Computed values

crystal & case & method & remark & spin-only total magnetic moment of the supercell, charge state 0 [Bohr magnetons] & d$_{min}$ of the H atom (bond to O, q = 0) [Å] & intrinsic atomic orbital charge, H atom, q = 0 [e] & maximum on-site spin moment from Hirshfeld partitioning, on Al, charge state 0 [Bohr magnetons] \\
\hline
H interstitial near the amorphous Al$_{2}$O$_{3}$/amorphous SiO$_{2}$ interface & depth of 1.5 Å in amorphous SiO$_{2}$ from interface 2, 1 O neighbor(s) in charge state +1, 1 Al neighbor(s) in charge state -1 & HSE06 & one site in one model; the H stays a proton, with its electrons on the stack's own atoms & 1 & 0.974 & 0.42 & 0.32 \\